| formula | case | theory | remark | core-level Ti 2p3/2 binding-energy shift (relative to the substrate's own line) [eV] |
|---|---|---|---|---|
| bare TiN(100) | surface Ti atom (bonded to 5 N, and to Cl of the adsorbate; 0.1 Å below the adsorbate-free surface's top heavy atom; one of 3 alike) beside the adsorbed product of the step HfCl4 → HfCl3* + Cl*, coverage 0.86 per nm² | RPBE ΔSCF on r2SCAN+rVV10 geometries | its lab check passed, but had no case like this; the program warned about the relaxation's electronic state; the product may have lower forms | -0.01 |